(CH3)2NNH2* → N(CH3)2* + NH2* on Ir(111) precovered with 7.8 Cl atoms/nm² (supercell area of 1.03 nm²) was studied in r2SCAN+rVV10//rev-vdW-DF2 (remark: the same calculation in rev-vdW-DF2 missed its lab check on clean surfaces' barriers; the barrier may be too high, as the path starts above the reactants' lowest state; the saddle has no imaginary mode on a rigid slab; the layer rearranges into a higher form than its reference, and a lower one may exist; the search may have missed a lower arrangement of the layer), where its activation energy from the adsorbed reactant equals 1.67 eV and its coverage-induced shift of the transition-state energy from its clean-surface value, both relative to the gas phase equals 1.97 eV. Within RPBE//rev-vdW-DF2, breakdown of CHCC(O)CHCHCC already adsorbed on rhodium (100) into CCCHCHCO* and CHC* is found to have an activation energy from the adsorbed reactant of 0.80 eV. the reaction Co(acac)2* → Co(acac)* + acac* on Co/Si-terminated CoSi(100) precovered with 14.1 Si per nm² (1.56 nm² cell, acac: acetylacetonate) was studied in RPBE//rev-vdW-DF2 (remark: the surface itself rearranges; an adsorbed state may be short-lived; DFT didn't follow the whole path; the reactant is unbound in this method, so this means little), where its activation energy from the adsorbed reactant equals 0.52 eV. the reaction MoH2Cp2* → MoHCp2* + H* on Mo(110) precovered with 10.3 CO per nm² (1.75 nm² cell) was studied in r2SCAN+rVV10//rev-vdW-DF2 (remark: the same calculation in rev-vdW-DF2 missed its lab check on clean surfaces' barriers; an adsorbate's ring lies on the surface, and has nearly left its metal; an adsorbed state may be short-lived), where its activation energy from the adsorbed reactant equals 0.96 eV. Within rev-vdW-DF2, the reaction CF3C(O)CC(CF)O* → CC(O)CC(CF3)O* + F* on Al/Cu-terminated θ-CuAl2(101) (remark: this method missed its lab check) is found to have an activation energy from the adsorbed reactant of 0.23 eV. HF* dissociation to F* and H* on the Co/Si-terminated CoSi2(110) surface was studied in RPBE//rev-vdW-DF2, where its activation energy from the adsorbed reactant equals 0.56 eV and its transition-state energy relative to the gas-phase reactant equals 0.51 eV. the elementary step Al(C2H5)I2* → Al(C2H5)I* + I* on the Al/Cu-terminated η2-CuAl(001) surface, with cell axes ordered b < c < a was studied in RPBE//rev-vdW-DF2, where its activation energy from the adsorbed reactant equals 0.35 eV and its transition-state energy relative to the gas-phase reactant equals -0.94 eV. Within optB88-vdW//rev-vdW-DF2, the reaction Ni(CH2CHCH2)(Cp)* → Ni(cyclo[CCHCHCHCH])(CH2CHCH2)* + H* on Ni/Si-terminated NiSi(010) (axes b < a < c) (remark: the same calculation in rev-vdW-DF2 missed its lab check; the barrier may be far too high, as the path may not begin at the reactant's lowest pose) is found to have an activation energy from the adsorbed reactant of 1.20 eV and a transition-state energy relative to the gas-phase reactant of -1.37 eV. the reaction cyclo[CH(SiH)CHCHCHCH]* → (Cp)* + SiH* on Mo/Si-terminated tetragonal MoSi2(110) was studied in r2SCAN+rVV10//rev-vdW-DF2 (remark: the same calculation in rev-vdW-DF2 missed its lab check), where its activation energy from the adsorbed reactant equals 0.78 eV. Within RPBE//rev-vdW-DF2, the reaction Si3H8* → SiH3SiH2SiH2* + H* on Si-terminated C54-TiSi2(111) precovered with 8.8 Br per nm² (1.36 nm² cell) (remark: the surface itself rearranges; the layer rearranges into a lower form than its reference; it may split as it lands; the layer has a lower arrangement that the search missed; counts from the reactant's rearranged layer; the top may be too high, as its layer is in a higher form than the reactant's; the search may have missed a lower arrangement of the layer; may include a further rebuilding of the surface; the layer is metastable; the reactant is unbound in this method, so this means little) is found to have an activation energy from the adsorbed reactant of 3.20 eV. the reaction HCO* → CO* + H* on Si-terminated ZrSi2(021) (axes c < a < b) was studied in optB88-vdW//rev-vdW-DF2 (remark: the same calculation in rev-vdW-DF2 missed its lab check), where its activation energy from the adsorbed reactant equals 1.01 eV. Within RPBE//rev-vdW-DF2, the reaction HfCp2(NH)* → HfCp(NH)* + (Cp)* on Hf/N-terminated HfN(100) (remark: an adsorbate's ring lies on the surface, and has nearly left its metal; the top lies below the separated reactants or products) is found to have an activation energy from the adsorbed reactant of -0.06 eV.